DFT results

DFT-r2SCAN run on Ni7Ir3 (C2/m) finished: magnetic moment per atom = 0.81 Bohr magnetons per atom
r2SCAN+rVV10 run on Ca4Al2Si2O11 (C2) finished: calculated density = 3.66 g/cm^3, decomposition energy ΔEd (compound minus competing phases) = 23 meV per atom, atomization energy per atom = 6.36 eV/atom